Cu2HfO3 (R3c) by r2SCAN → ρ 7.31 g/cm³, formation energy with respect to competing phases 112 meV atom⁻¹, cohesive energy (E_coh) 5.82 eV/atom
monoclinic Al4Ge3 (P2/m, No. 10) by r2SCAN → ρ 4.01 g/cm³, formation energy with respect to competing phases 35 meV atom⁻¹, cohesive energy (E_coh) 3.68 eV/atom, electronic DOS g(E_F) 0.23 per eV per atom
orthorhombic Sb4ScTi3 (Fmmm, No. 69) by r²SCAN+rVV10 → ρ 6.74 g/cm³, formation energy with respect to competing phases 15 meV atom⁻¹, cohesive energy (E_coh) 4.47 eV/atom, electronic DOS g(E_F) 0.37 per eV per atom
CaMn2GeN4 (P1) by r2SCAN → ρ 5.10 g/cm³, formation energy with respect to competing phases 69 meV atom⁻¹, cohesive energy (E_coh) 4.58 eV/atom, electronic DOS g(E_F) 0.15 per eV per atom
monoclinic S4Zn2Zr (Cm, No. 8) by r²SCAN+rVV10 → ρ 4.04 g/cm³, cohesive energy (E_coh) 4.38 eV/atom
monoclinic Al4Mn3Si2 (C2, No. 5) by r2SCAN → ρ 4.69 g/cm³, formation energy with respect to competing phases 95 meV atom⁻¹, cohesive energy (E_coh) 3.92 eV/atom, electronic DOS g(E_F) 0.42 per eV per atom
In2O (P-3m1) by r2SCAN → ρ 7.04 g/cm³, cohesive energy (E_coh) 3.52 eV/atom, electronic DOS g(E_F) 0.21 per eV per atom; vs expt.: In2O (phase not stated): density 6.99 g/cm³
MgNiH2 (P4/mmm) by r2SCAN → ρ 4.19 g/cm³, formation energy with respect to competing phases 58 meV atom⁻¹, cohesive energy (E_coh) 2.96 eV/atom, electronic DOS g(E_F) 0.17 per eV per atom
TiWSn2 (P-3m1) by r2SCAN → ρ 8.20 g/cm³, formation energy with respect to competing phases 107 meV atom⁻¹, cohesive energy (E_coh) 4.88 eV/atom, electronic DOS g(E_F) 0.33 per eV per atom
rhombohedral Mn4Ti5 (R-3, No. 148) by r2SCAN → ρ 5.78 g/cm³, formation energy with respect to competing phases 6 meV atom⁻¹, cohesive energy (E_coh) 4.14 eV/atom, electronic DOS g(E_F) 0.95 per eV per atom
wurtzite beryllium monoxide by r²SCAN+rVV10 → ρ 3.04 g/cm³, formation energy with respect to competing phases -2988 meV atom⁻¹, cohesive energy (E_coh) 6.39 eV/atom; vs expt.: density 3 g/cm³ (alpha, hexagonal), cohesive energy 6.07 eV per atom
rutile ruthenia by r²SCAN+rVV10 → ρ 7.08 g/cm³, cohesive energy (E_coh) 5.37 eV/atom, electronic DOS g(E_F) 0.379 per eV per atom; vs expt.: density 6970 kg/m³ (tetragonal, 298 K), cohesive energy 5.02 eV per atom (heats of formation)
trigonal FePdPt (P3m1, No. 156) by r2SCAN → ρ 13.83 g/cm³, formation energy with respect to competing phases 71 meV atom⁻¹, cohesive energy (E_coh) 5.00 eV/atom, electronic DOS g(E_F) 0.64 per eV per atom
monoclinic BaCrMnO6 (Pc, No. 7) by r²SCAN+U → ρ 4.44 g/cm³, formation energy with respect to competing phases 37 meV atom⁻¹
CaCo2AlSi2 (Pmm2) by r2SCAN → ρ 4.42 g/cm³, formation energy with respect to competing phases 102 meV atom⁻¹, cohesive energy (E_coh) 4.52 eV/atom, electronic DOS g(E_F) 0.43 per eV per atom
tetragonal Pa2Si2Zn (P4/mbm, No. 127) by r2SCAN → ρ 9.89 g/cm³, formation energy with respect to competing phases 49 meV atom⁻¹, cohesive energy (E_coh) 5.10 eV/atom, electronic DOS g(E_F) 1.11 per eV per atom